First-principles data

r²SCAN with semicore states predicts that an O atom (bonded to 2 Ga and 1 Zn at 1.81 to 1.99 Å) in reduced-density amorphous InGaZnO4 (ρ = 4.75 g cm⁻³) (defect-free, quenched sample 6) (remark: such values missed their lab check; a learned potential made the glass) has a quadrupole coupling C_Q of ¹⁷O of 4.88 MHz.